{"formula": "the gas-phase dissociative ionization e⁻ + Ge(SH)2 → Ge(SH)⁺ + SH + 2 e⁻", "xc": "CCSD(T)//ωB97X-D3(BJ)", "remark": "not checked against measurements", "thermochemical threshold energy at 0 K [eV]": 10.58}
{"formula": "electron-capture-induced dissociation of vapor-phase Ni(PH3) into PH3 and Ni⁻", "xc": "CCSD(T)//ωB97X-D3(BJ)", "remark": "not checked against measurements; some of this molecule's thresholds have a large triples correction", "thermochemical threshold energy at 0 K [eV]": 0.13}
{"formula": "the gas-phase dissociative ionization e⁻ + Ir(MeCp)(cod) → Ir(cod)⁺ + MeCp + 2 e⁻", "case": "cod: 1,5-cyclooctadiene", "xc": "B2GP-PLYP-D3(BJ)//ωB97X-D3(BJ)", "remark": "not checked against measurements", "thermochemical threshold energy at 0 K [eV]": 11.02}
{"formula": "gas-phase dissociative electron attachment e⁻ + dmp → (CH3)2NCH2CH2 + CH2⁻", "case": "parent molecule: 3-dimethylaminopropyl radical", "xc": "B2GP-PLYP-D3(BJ)//ωB97X-D3(BJ)", "remark": "not checked against measurements", "thermochemical threshold energy at 0 K [eV]": 3.58}
{"formula": "the gas-phase ion-pair formation e⁻ + GaFI → GaF⁺ + I⁻ + e⁻", "xc": "B2GP-PLYP-D3(BJ)//ωB97X-D3(BJ)", "remark": "not checked against measurements", "thermochemical threshold energy at 0 K [eV]": 8.40}
{"formula": "gas-phase ion-pair formation e⁻ + ZnMe(GeH3) → ZnMe⁺ + GeH3⁻ + e⁻", "xc": "PBE0-D3(BJ)//ωB97X-D3(BJ)", "remark": "not checked against measurements", "thermochemical threshold energy at 0 K [eV]": 8.58}
{"formula": "gas-phase dissociative electron attachment e⁻ + CoCp(OH2) → Co(OH2) + Cp⁻", "xc": "B2GP-PLYP-D3(BJ)//ωB97X-D3(BJ)", "remark": "not checked against measurements", "thermochemical threshold energy at 0 K [eV]": 1.77}
{"formula": "gas-phase dissociative ionization e⁻ + Zr(iPr)Cl3 → ZrCl3 + iPr⁺ + 2 e⁻", "xc": "PBE0-D3(BJ)//ωB97X-D3(BJ)", "remark": "not checked against measurements", "thermochemical threshold energy at 0 K [eV]": 9.97}